Relaxed structures from a DFT study of interstitial V at the 30° Shockley partial in Si (Fd-3m)

They can include metastable forms and reference structures, such as a clean host or a free molecule. Learned potentials proposed many of the starting structures, and made any amorphous part.

The defect in the perfect supercell (Si576V, charge +2, net moment 3 μB), relaxed in r2SCAN:
577
Lattice="20.0042 -18.8602 0 20.0042 18.8602 0 0 0 15.3993" pbc="T T T"
Si 20.005 -16.499 0.001
Si 22.228 -15.716 0.001
Si 15.559 -13.354 0
Si 22.225 -13.359 0.001
Si 17.782 -12.571 0.001
Si 24.448 -12.575 0.001
Si 11.113 -10.213 0.001
Si 17.78 -10.214 0
Si 24.444 -10.218 0
Si 13.336 -9.428 0.001
Si 20.003 -9.429 0.001
Si 26.667 -9.434 0.002
Si 13.335 -7.071 0
Si 20.001 -7.072 0
Si 26.664 -7.078 -0.001
Si 8.892 -6.287 0.001
Si 15.558 -6.286 0.001
Si 22.223 -6.286 0.001
Si 28.889 -6.292 0.007
Si 8.891 -3.93 0.001
Si 15.557 -3.929 0
Si 22.223 -3.93 -0.001
Si 28.865 -3.937 0.003
Si 35.574 -3.943 0.015
Si 4.451 -3.143 0.001
Si 11.113 -3.144 0.001
Si 17.779 -3.143 0
Si 24.445 -3.141 0
Si 4.447 -0.786 0.001
Si 11.113 -0.787 0.001
Si 17.78 -0.786 0.001
Si 24.445 -0.785 0
Si 31.115 -0.756 0.003
Si 37.79 -0.78 0.005
Si 0.005 0.004 0.002
Si 6.67 -0.001 0
Si 13.335 -0.003 0
Si 20.002 0 0
Si 26.666 0.004 0.001
Si 33.343 0.007 0.007
Si 6.667 2.356 0.001
Si 13.335 2.354 0.001
Si 20.003 2.357 0
Si 26.669 2.361 0
Si 33.342 2.366 0
Si 8.89 3.14 0.001
Si 15.558 3.138 0.001
Si 22.225 3.143 0.001
Si 28.892 3.146 0
Si 35.565 3.149 0.002
Si 8.887 5.497 0.001
Si 15.561 5.495 0.004
Si 22.228 5.5 0.001
Si 28.895 5.504 0
Si 11.111 6.28 0.002
Si 17.782 6.283 0
Si 24.449 6.287 0
Si 31.117 6.29 0.001
Si 11.109 8.638 0.005
Si 17.787 8.641 0.004
Si 24.452 8.644 0.001
Si 13.33 9.422 0.005
Si 20.009 9.426 0.001
Si 26.673 9.43 0
Si 13.352 11.782 0.015
Si 20.009 11.783 0.004
Si 26.674 11.787 0.001
Si 15.568 12.567 0.015
Si 22.231 12.573 0
Si 22.233 14.929 0.004
Si 17.787 15.724 0.005
Si 31.071 -3.111 0.072
Si 18.895 -15.713 1.926
Si 18.892 -13.356 1.925
Si 25.558 -13.361 1.925
Si 14.447 -12.57 1.926
Si 21.115 -12.572 1.925
Si 14.447 -10.213 1.925
Si 21.113 -10.215 1.925
Si 27.778 -10.221 1.926
Si 10.002 -9.43 1.926
Si 16.67 -9.429 1.925
Si 23.335 -9.431 1.926
Si 10.002 -7.072 1.926
Si 16.669 -7.072 1.925
Si 23.334 -7.074 1.925
Si 30.001 -7.081 1.928
Si 12.224 -6.287 1.925
Si 18.891 -6.286 1.926
Si 25.557 -6.287 1.926
Si 32.221 -6.292 1.93
Si 5.558 -3.93 1.926
Si 12.224 -3.929 1.925
Si 18.89 -3.929 1.925
Si 25.551 -3.931 1.926
Si 32.24 -3.937 1.944
Si 7.781 -3.144 1.926
Si 14.447 -3.144 1.925
Si 21.113 -3.143 1.925
Si 27.77 -3.139 1.933
Si 34.454 -3.135 1.93
Si 1.114 -0.784 1.926
Si 7.779 -0.787 1.925
Si 14.446 -0.787 1.925
Si 21.113 -0.786 1.925
Si 27.777 -0.782 1.926
Si 34.457 -0.779 1.928
Si 3.337 0.001 1.925
Si 10.002 -0.002 1.925
Si 16.669 -0.002 1.926
Si 23.334 0.001 1.925
Si 29.997 0.01 1.933
Si 36.678 0.007 1.928
Si 3.334 2.358 1.925
Si 10.001 2.355 1.925
Si 16.67 2.356 1.926
Si 23.336 2.358 1.925
Si 30.005 2.367 1.926
Si 36.676 2.364 1.926
Si 5.557 3.142 1.925
Si 12.223 3.139 1.925
Si 18.892 3.142 1.925
Si 25.558 3.145 1.925
Si 32.228 3.147 1.926
Si 12.223 5.497 1.926
Si 18.894 5.499 1.925
Si 25.561 5.502 1.925
Si 32.23 5.505 1.925
Si 7.777 6.283 1.926
Si 14.445 6.282 1.925
Si 21.116 6.285 1.925
Si 27.783 6.288 1.925
Si 14.45 8.64 1.928
Si 21.119 8.642 1.926
Si 27.785 8.645 1.925
Si 9.996 9.423 1.928
Si 16.672 9.424 1.927
Si 23.34 9.429 1.925
Si 16.681 11.779 1.936
Si 23.341 11.786 1.925
Si 18.899 12.573 1.927
Si 25.563 12.573 1.925
Si 18.898 14.929 1.928
Si 21.119 15.719 1.925
Si 22.225 -13.359 3.85
Si 24.448 -12.575 3.85
Si 24.445 -10.218 3.85
Si 26.668 -9.433 3.85
Si 26.666 -7.077 3.85
Si 28.888 -6.289 3.85
Si 15.558 -3.929 3.85
Si 28.889 -3.933 3.85
Si 35.572 -3.932 3.85
Si 17.78 -3.144 3.85
Si 24.442 -3.141 3.85
Si 31.106 -3.136 3.85
Si 4.446 -0.786 3.85
Si 11.113 -0.787 3.85
Si 17.78 -0.787 3.85
Si 13.335 -0.002 3.85
Si 6.667 2.356 3.85
Si 13.335 2.355 3.85
Si 15.557 3.141 3.85
Si 8.888 5.497 3.85
Si 11.11 6.281 3.85
Si 11.111 8.638 3.85
Si 17.787 8.638 3.85
Si 13.333 9.423 3.85
Si 20.007 9.428 3.85
Si 13.341 11.78 3.85
Si 20.011 11.784 3.85
Si 15.56 12.572 3.85
Si 17.786 15.721 3.85
Si 20.006 -16.5 3.85
Si 22.228 -15.715 3.85
Si 15.559 -13.355 3.85
Si 17.782 -12.571 3.85
Si 11.114 -10.215 3.85
Si 17.78 -10.214 3.85
Si 13.336 -9.429 3.85
Si 20.003 -9.429 3.85
Si 13.335 -7.072 3.85
Si 20.002 -7.072 3.85
Si 8.891 -6.287 3.85
Si 15.558 -6.286 3.85
Si 22.225 -6.287 3.85
Si 8.891 -3.93 3.85
Si 22.221 -3.93 3.85
Si 4.447 -3.143 3.85
Si 11.114 -3.144 3.85
Si 24.445 -0.785 3.85
Si 31.119 -0.779 3.85
Si 37.791 -0.782 3.85
Si 0.004 0.004 3.85
Si 6.669 -0.001 3.85
Si 20.002 0 3.85
Si 26.666 0.004 3.85
Si 33.34 0.007 3.85
Si 20.003 2.357 3.85
Si 26.669 2.361 3.85
Si 33.342 2.364 3.85
Si 8.89 3.14 3.85
Si 22.225 3.143 3.85
Si 28.89 3.149 3.85
Si 35.564 3.149 3.85
Si 15.559 5.499 3.85
Si 22.228 5.5 3.85
Si 28.895 5.505 3.85
Si 17.782 6.282 3.85
Si 24.449 6.287 3.85
Si 31.117 6.288 3.85
Si 24.451 8.644 3.85
Si 26.673 9.43 3.85
Si 26.673 11.787 3.85
Si 22.231 12.573 3.85
Si 22.229 14.93 3.85
Si 18.895 -15.713 5.774
Si 18.893 -13.356 5.775
Si 25.558 -13.361 5.775
Si 14.447 -12.57 5.775
Si 21.115 -12.572 5.775
Si 14.447 -10.213 5.775
Si 21.113 -10.215 5.775
Si 27.778 -10.221 5.774
Si 10.002 -9.43 5.775
Si 16.669 -9.429 5.775
Si 23.335 -9.431 5.775
Si 10.002 -7.072 5.775
Si 16.669 -7.071 5.775
Si 23.334 -7.074 5.775
Si 30.001 -7.08 5.772
Si 12.224 -6.286 5.775
Si 18.891 -6.286 5.775
Si 25.557 -6.287 5.774
Si 32.221 -6.292 5.77
Si 5.558 -3.93 5.774
Si 12.224 -3.929 5.775
Si 18.89 -3.929 5.775
Si 25.551 -3.931 5.774
Si 32.24 -3.937 5.755
Si 7.781 -3.144 5.775
Si 14.447 -3.144 5.775
Si 21.113 -3.143 5.775
Si 27.77 -3.139 5.767
Si 34.454 -3.135 5.77
Si 1.114 -0.784 5.774
Si 7.779 -0.787 5.775
Si 14.446 -0.787 5.775
Si 21.113 -0.786 5.775
Si 27.777 -0.782 5.775
Si 34.457 -0.779 5.772
Si 3.337 0.001 5.775
Si 10.002 -0.002 5.775
Si 16.669 -0.002 5.775
Si 23.334 0.001 5.775
Si 29.997 0.01 5.767
Si 36.678 0.007 5.772
Si 3.334 2.358 5.775
Si 10.001 2.355 5.775
Si 16.67 2.356 5.774
Si 23.336 2.358 5.775
Si 30.005 2.367 5.774
Si 36.676 2.364 5.774
Si 5.557 3.142 5.775
Si 12.223 3.139 5.775
Si 18.892 3.142 5.775
Si 25.558 3.145 5.775
Si 32.228 3.147 5.774
Si 12.223 5.497 5.774
Si 18.894 5.499 5.775
Si 25.561 5.502 5.775
Si 32.23 5.505 5.775
Si 7.777 6.283 5.774
Si 14.445 6.282 5.775
Si 21.116 6.285 5.775
Si 27.783 6.288 5.775
Si 14.45 8.64 5.772
Si 21.119 8.642 5.774
Si 27.785 8.645 5.775
Si 9.996 9.423 5.772
Si 16.672 9.424 5.773
Si 23.34 9.429 5.775
Si 16.681 11.779 5.764
Si 23.341 11.786 5.775
Si 18.899 12.573 5.773
Si 25.563 12.573 5.775
Si 18.897 14.929 5.772
Si 21.119 15.719 5.775
Si 31.071 -3.111 7.627
Si 20.005 -16.499 7.699
Si 22.228 -15.716 7.7
Si 15.559 -13.354 7.7
Si 22.225 -13.359 7.7
Si 17.782 -12.571 7.7
Si 24.448 -12.575 7.699
Si 11.113 -10.214 7.7
Si 17.78 -10.214 7.7
Si 24.444 -10.218 7.7
Si 13.336 -9.428 7.7
Si 20.003 -9.429 7.7
Si 26.667 -9.434 7.698
Si 13.335 -7.071 7.7
Si 20.001 -7.072 7.7
Si 26.664 -7.078 7.701
Si 8.892 -6.287 7.7
Si 15.558 -6.286 7.7
Si 22.223 -6.286 7.699
Si 28.889 -6.292 7.693
Si 8.891 -3.93 7.7
Si 15.557 -3.929 7.7
Si 22.223 -3.93 7.7
Si 28.865 -3.937 7.697
Si 35.574 -3.943 7.685
Si 4.451 -3.143 7.699
Si 11.113 -3.144 7.7
Si 17.779 -3.143 7.7
Si 24.445 -3.141 7.7
Si 4.447 -0.786 7.699
Si 11.113 -0.787 7.7
Si 17.78 -0.786 7.7
Si 24.445 -0.785 7.7
Si 31.115 -0.756 7.697
Si 37.79 -0.78 7.695
Si 0.005 0.004 7.698
Si 6.67 -0.001 7.7
Si 13.335 -0.003 7.7
Si 20.002 0 7.7
Si 26.666 0.004 7.699
Si 33.343 0.007 7.693
Si 6.667 2.356 7.699
Si 13.335 2.354 7.699
Si 20.003 2.357 7.7
Si 26.669 2.361 7.7
Si 33.342 2.366 7.701
Si 8.89 3.14 7.7
Si 15.558 3.138 7.699
Si 22.225 3.143 7.7
Si 28.891 3.146 7.7
Si 35.565 3.149 7.698
Si 8.887 5.497 7.699
Si 15.561 5.495 7.696
Si 22.228 5.5 7.7
Si 28.895 5.504 7.701
Si 11.111 6.28 7.698
Si 17.782 6.283 7.701
Si 24.449 6.287 7.7
Si 31.117 6.29 7.699
Si 11.109 8.638 7.695
Si 17.787 8.641 7.696
Si 24.452 8.644 7.699
Si 13.33 9.422 7.695
Si 20.009 9.426 7.7
Si 26.673 9.43 7.7
Si 13.352 11.782 7.685
Si 20.009 11.783 7.696
Si 26.674 11.787 7.7
Si 15.568 12.566 7.685
Si 22.231 12.573 7.701
Si 22.233 14.929 7.696
Si 17.787 15.724 7.695
Si 32.178 -3.894 9.537
Si 18.895 -15.714 9.624
Si 18.891 -13.357 9.625
Si 25.558 -13.36 9.624
Si 14.447 -12.57 9.624
Si 21.115 -12.573 9.624
Si 14.447 -10.213 9.625
Si 21.112 -10.216 9.625
Si 27.775 -10.219 9.624
Si 10.002 -9.429 9.625
Si 16.669 -9.428 9.625
Si 23.335 -9.431 9.624
Si 10.002 -7.072 9.625
Si 16.668 -7.071 9.625
Si 23.331 -7.074 9.624
Si 29.984 -7.078 9.631
Si 12.225 -6.286 9.625
Si 18.891 -6.286 9.625
Si 25.553 -6.287 9.623
Si 32.214 -6.307 9.601
Si 5.559 -3.93 9.624
Si 12.224 -3.929 9.625
Si 18.89 -3.929 9.625
Si 25.552 -3.931 9.626
Si 7.781 -3.144 9.625
Si 14.447 -3.144 9.625
Si 21.112 -3.143 9.625
Si 27.774 -3.137 9.624
Si 34.465 -3.123 9.601
Si 1.116 -0.782 9.622
Si 7.78 -0.787 9.624
Si 14.446 -0.787 9.625
Si 21.112 -0.786 9.625
Si 27.776 -0.781 9.626
Si 34.449 -0.763 9.631
Si 3.339 0.002 9.624
Si 10.002 -0.002 9.625
Si 16.669 -0.002 9.625
Si 23.334 0.001 9.624
Si 29.996 0.006 9.625
Si 36.68 0.007 9.619
Si 3.335 2.359 9.624
Si 10 2.355 9.624
Si 16.67 2.355 9.624
Si 23.336 2.358 9.625
Si 30.005 2.365 9.627
Si 36.674 2.366 9.624
Si 5.558 3.143 9.624
Si 12.223 3.137 9.624
Si 18.892 3.141 9.625
Si 25.558 3.145 9.625
Si 32.227 3.15 9.623
Si 12.222 5.495 9.622
Si 18.895 5.498 9.624
Si 25.561 5.502 9.625
Si 32.229 5.508 9.624
Si 7.778 6.283 9.624
Si 14.448 6.27 9.623
Si 21.117 6.284 9.625
Si 27.782 6.288 9.625
Si 14.46 8.628 9.604
Si 21.12 8.641 9.624
Si 27.785 8.645 9.625
Si 9.998 9.422 9.619
Si 16.677 9.422 9.626
Si 23.341 9.429 9.625
Si 16.678 11.782 9.604
Si 23.342 11.786 9.624
Si 18.902 12.569 9.626
Si 25.564 12.573 9.625
Si 18.912 14.924 9.604
Si 21.132 15.721 9.623
Si 20.006 -16.495 11.55
Si 22.23 -15.715 11.55
Si 15.559 -13.352 11.55
Si 22.225 -13.358 11.55
Si 17.782 -12.571 11.55
Si 24.448 -12.575 11.55
Si 11.113 -10.213 11.55
Si 17.78 -10.213 11.55
Si 24.443 -10.218 11.55
Si 13.336 -9.428 11.55
Si 20.003 -9.429 11.55
Si 26.666 -9.435 11.55
Si 13.335 -7.071 11.55
Si 20 -7.072 11.55
Si 26.653 -7.08 11.55
Si 8.892 -6.287 11.55
Si 15.558 -6.286 11.55
Si 22.223 -6.286 11.55
Si 28.874 -6.294 11.549
V 33.341 -4.717 11.55
Si 8.891 -3.93 11.55
Si 15.557 -3.929 11.55
Si 22.221 -3.93 11.55
Si 28.876 -3.943 11.55
Si 35.666 -3.894 11.55
Si 4.451 -3.143 11.55
Si 11.114 -3.144 11.55
Si 17.78 -3.144 11.55
Si 24.442 -3.141 11.55
Si 31.089 -3.124 11.549
Si 4.447 -0.786 11.55
Si 11.113 -0.787 11.55
Si 17.78 -0.787 11.55
Si 24.444 -0.784 11.55
Si 31.124 -0.764 11.55
Si 37.792 -0.756 11.55
Si 0.014 0.009 11.55
Si 6.67 -0.001 11.55
Si 13.335 -0.003 11.55
Si 20.002 0 11.55
Si 26.664 0.005 11.55
Si 33.34 0.021 11.55
Si 6.666 2.356 11.55
Si 13.335 2.355 11.55
Si 20.003 2.357 11.55
Si 26.669 2.362 11.55
Si 33.34 2.377 11.55
Si 8.889 3.138 11.55
Si 15.558 3.138 11.55
Si 22.225 3.143 11.55
Si 28.89 3.148 11.55
Si 35.566 3.151 11.55
Si 8.884 5.495 11.55
Si 15.562 5.495 11.55
Si 22.228 5.5 11.55
Si 28.894 5.505 11.55
Si 11.109 6.27 11.55
Si 17.783 6.281 11.55
Si 24.45 6.287 11.55
Si 31.117 6.29 11.55
Si 11.087 8.628 11.55
Si 17.789 8.639 11.55
Si 24.452 8.643 11.55
Si 13.335 9.335 11.55
Si 20.011 9.425 11.55
Si 26.674 9.43 11.55
Si 13.337 11.678 11.55
Si 20.012 11.782 11.55
Si 26.674 11.787 11.55
Si 15.587 12.553 11.55
Si 22.233 12.572 11.55
Si 22.233 14.929 11.55
Si 17.87 15.749 11.549
Si 18.895 -15.714 13.476
Si 18.891 -13.357 13.475
Si 25.558 -13.36 13.475
Si 14.447 -12.57 13.475
Si 21.115 -12.573 13.475
Si 14.447 -10.213 13.475
Si 21.112 -10.216 13.475
Si 27.775 -10.219 13.475
Si 10.002 -9.429 13.475
Si 16.669 -9.428 13.475
Si 23.335 -9.431 13.475
Si 10.002 -7.072 13.475
Si 16.668 -7.071 13.475
Si 23.331 -7.074 13.475
Si 29.983 -7.078 13.468
Si 12.225 -6.286 13.475
Si 18.891 -6.286 13.475
Si 25.553 -6.287 13.476
Si 32.214 -6.307 13.498
Si 5.559 -3.93 13.475
Si 12.224 -3.929 13.475
Si 18.89 -3.929 13.475
Si 25.552 -3.931 13.473
Si 7.781 -3.144 13.475
Si 14.447 -3.144 13.475
Si 21.112 -3.143 13.475
Si 27.774 -3.137 13.475
Si 34.465 -3.123 13.498
Si 1.116 -0.782 13.477
Si 7.78 -0.787 13.475
Si 14.446 -0.787 13.475
Si 21.112 -0.786 13.475
Si 27.776 -0.781 13.473
Si 34.449 -0.763 13.469
Si 3.339 0.002 13.475
Si 10.002 -0.003 13.475
Si 16.669 -0.002 13.475
Si 23.334 0.001 13.475
Si 29.996 0.006 13.475
Si 36.68 0.007 13.481
Si 3.335 2.359 13.475
Si 10 2.355 13.475
Si 16.67 2.355 13.475
Si 23.336 2.358 13.475
Si 30.005 2.365 13.473
Si 36.674 2.366 13.476
Si 5.558 3.143 13.475
Si 12.223 3.137 13.475
Si 18.892 3.141 13.475
Si 25.558 3.145 13.475
Si 32.227 3.15 13.477
Si 12.222 5.495 13.477
Si 18.895 5.498 13.475
Si 25.561 5.502 13.475
Si 32.229 5.508 13.475
Si 7.778 6.283 13.476
Si 14.448 6.27 13.477
Si 21.117 6.284 13.475
Si 27.782 6.288 13.475
Si 14.46 8.628 13.496
Si 21.12 8.641 13.475
Si 27.785 8.645 13.475
Si 9.997 9.422 13.481
Si 16.677 9.422 13.473
Si 23.341 9.429 13.475
Si 16.678 11.782 13.495
Si 23.342 11.785 13.475
Si 18.902 12.569 13.473
Si 25.564 12.573 13.475
Si 18.912 14.924 13.495
Si 21.131 15.721 13.477
Si 32.178 -3.894 13.562
